DFT results

(100)-oriented Fe₂O₄Sr surface (space group No. 4) by r²SCAN+U -> specific surface energy 0.97 J m-2
(101̄0)-oriented As₂HgO₆ surface (space group No. 162) by r²SCAN+rVV10 -> specific surface energy 1.01 J m-2
(111)-oriented Co₈Hf₂In₃Ti₃ surface (space group No. 221) by DFT-r2SCAN -> specific surface energy 2.34 J m-2
TiV2Pd9 (space group P-3m1), (0001) surface by DFT-r2SCAN -> specific surface energy 1.61 J m-2
(112̄2)-oriented AlGaPr surface (space group No. 187) by DFT-r2SCAN -> specific surface energy 1.24 J m-2
(0001)-oriented Mn₅Ta₄Zr surface (space group No. 166), spin-unpolarized by DFT-r2SCAN -> specific surface energy 3.02 J m-2
(201̄)-oriented Ge₄La₃Rh₂ surface (space group No. 12) by DFT-r2SCAN -> specific surface energy 1.06 J m-2
Fe7Co3Al10 (space group P2/m), (11-4) surface by DFT-PBEsol -> specific surface energy 2.29 J m-2
(321)-oriented BiNb₆Sb surface (space group No. 210) by DFT-r2SCAN -> specific surface energy 2.06 J m-2
(100)-oriented Fe₄NbSn₂Ti surface (space group No. 123) by DFT-r2SCAN -> specific surface energy 1.68 J m-2
Mn₂SiO₄ (manganese(II) orthosilicate) (space group No. 148), (101̄1) face by DFT-r2SCAN -> specific surface energy 1.22 J m-2
GaSnSb (space group P63/mmc), (11-22) surface by r²SCAN+rVV10 -> specific surface energy 0.68 J m-2